Computed values

ωB97M-V//ωB97X-D3(BJ) run on gaseous Sn(OH)(iPr-amd), name: (N,N'-diisopropylacetamidinato)(hydroxo)tin finished: N 2p contribution to the hole orbital after ionisation without geometry relaxation = 85 %, C 2p contribution to the hole orbital after ionisation without geometry relaxation = 7 %, root-mean-square (RMS) radius of the orbital from which the electron is removed in vertical ionization = 1.9 angstrom